First-principles data

Task: estimate the DD-r2SCAN result for interstitial Ti in monoclinic HfO2 (P21/c) (net spin 1 μB at charge +3 and 0 μB at charge +2) (remark: the spin is unsure; a lower electronic state was found; such values missed their lab check).
Answer: relaxation energy in charge state +3, from the equilibrium geometry of charge state +2 0.97 eV, Huang–Rhys factor S for relaxation in charge state +3 from the geometry of charge state +2 28, effective phonon energy ħΩ in charge state +3, along the +3/+2 configuration coordinate 28 meV, relaxation energy in charge state +2, from the equilibrium geometry of charge state +3 1.01 eV, Huang–Rhys factor S for relaxation in charge state +2 from the geometry of charge state +3 31 and effective phonon energy ħΩ in charge state +2, along the +3/+2 configuration coordinate 27 meV